First-principles data

Task: estimate the a mean-field microkinetic model on rev-vdW-DF2 (worse than guessing on published processes) result for Mo deposition on Mo(110) by thermal ALD (first pulse Mo((CH3)3CN)2(N(CH3)2)2, second pulse Al(CH3)3) (doses: 10 Pa for 2 s then 100 Pa for 10 s, with 5 s purges) (remark: this model missed its lab check; the model has no sink for the precursor's carbon, so any that stays limits growth; saturation is unsure, as dense layers rebuild the surface; no growth of Mo, with solid C favoured; that may be false, as this functional puts deposition too far uphill; not yet steady).
Answer: net number of Mo atoms deposited per unit area per cycle at 100 °C 0.00 atoms/nm², net number of Mo atoms deposited per unit area per cycle at 200 °C 0.00 atoms/nm² and net number of Mo atoms deposited per unit area per cycle at 300 °C 0.00 atoms/nm²

Q: What does a mean-field microkinetic model on r2SCAN+rVV10//rev-vdW-DF2 (worse than guessing on published processes) give for thermal ALD of Mo3Si on Si-terminated Mo3Si(110) from MoBr4, then Si3H8 (doses: 10 Pa for 2 s then 100 Pa for 10 s, with 5 s purges) (remark: this model missed its lab check; growth from the precursor alone may be false; some by-products' volatility is assumed; self-limited growth, off the film's composition)?
A: The net number of Mo atoms deposited per unit area per cycle at 100 °C is 0.54 atoms/nm², the net number of Si atoms deposited per unit area per cycle at 100 °C is 1.1 atoms/nm², the net number of Mo atoms deposited per unit area per cycle at 200 °C is 4.8 atoms/nm² and the net number of Si atoms deposited per unit area per cycle at 200 °C is 9.6 atoms/nm².

Q: What does a mean-field microkinetic model on optB88-vdW//rev-vdW-DF2 (worse than guessing on published processes) give for thermal ALD of MoSi2 on the Si-terminated (112) face of MoSi2 in its tetragonal structure (Mo(C6H6)2 pulse then Si3H8 pulse) (doses: 10 Pa for 2 s then 100 Pa for 10 s, with 5 s purges) (remark: this model missed its lab check; the model has no sink for the precursor's carbon, so any that stays limits growth; saturation is unsure, as dense layers rebuild the surface; self-limited growth, with solid SiC favoured)?
A: The net number of Mo atoms deposited per unit area per cycle at 300 °C is 0.18 atoms/nm² and the net number of Si atoms deposited per unit area per cycle at 300 °C is 0.35 atoms/nm².